First-principles data

Calculations on HfNbCSe (space group P-6m2) with PET-OMAD-S (machine-learned potential) yield a bulk modulus of 172 GPa. With PET-OMAD-S (machine-learned potential), we obtain for Ir<sub>2</sub>SiGeP<sub>2</sub> (space group #6) (periodic 1/1 multilayer) a bulk modulus of 183 GPa. With PET-OMat-S (machine-learned potential), we obtain for CaLaCuSe3 (space group P21/m) a bulk modulus of 45 GPa. Calculations on Cs<sub>2</sub>Zn<sub>2</sub>AsP (space group #164) (periodic 2/2 multilayer) with PET-OMAD-S (machine-learned potential) yield a bulk modulus of 33 GPa. With DFT-LDA, we obtain for Hf<sub>4</sub>Fe<sub>3</sub>Ir (space group #123) a bulk modulus of 205 GPa. With MACE-MPA-0 (machine-learned potential), we obtain for Ta<sub>2</sub>Zn<sub>3</sub>Pt<sub>3</sub> (space group #26) (periodic 2/2 multilayer) a bulk modulus of 140 GPa. Calculations on AlGaN<sub>2</sub> (space group #156) (periodic 1/1 multilayer) with PET-MAD-S 1.6 (machine-learned potential) yield a bulk modulus of 195 GPa. Calculations on TaRh<sub>2</sub>Ni (space group #38) with PET-OMat-S (machine-learned potential) yield a bulk modulus of 240 GPa.